{"formula": "HfW3C2N2", "sg": "R-3m, No. 166", "case": "constrained to the HfTi3C2N2 lattice", "xc": "hybrid DFT (HSE06)", "computed band gap Eg [eV]": 0.0}
{"formula": "Al5GaN5As", "sg": "P1, No. 1", "case": "biaxially strained by +1.2% in the (001) plane", "xc": "hybrid DFT (HSE06)", "computed band gap Eg [eV]": 1.7}
{"formula": "Sn8Ge7Si", "sg": "P3m1, No. 156", "case": "under biaxial strain of +1.5% in the (11-20) plane, other dimensions fixed", "xc": "DFT (PBEsol)", "computed band gap Eg [eV]": 0.0}
{"formula": "C2H8AtN", "sg": "C2/m", "xc": "HSE06+D3", "computed band gap Eg [eV]": 4.8}
{"formula": "B1 InN", "case": "at a pressure of 1 GPa", "xc": "hybrid DFT (HSE06)", "computed band gap Eg [eV]": 1.1, "observed": "InN (wurtzite, P63mc) at ambient pressure: band gap 0.67 eV (300 K)"}
{"formula": "Mg2ZnHgSSe3", "sg": "Pm, No. 6", "xc": "DFT (PBEsol)", "computed band gap Eg [eV]": 0.8}
{"formula": "InAl3S4", "sg": "P6_3mc, No. 186", "case": "biaxially strained by +3% in the (0001) plane", "xc": "HSE06+D3", "computed band gap Eg [eV]": 2.0}
{"formula": "Ti4CuAl", "sg": "P4/mmm, No. 123", "case": "under biaxial strain of +1.5% in the (110) plane, other dimensions fixed", "xc": "LDA (VWN)", "computed band gap Eg [eV]": 0.0}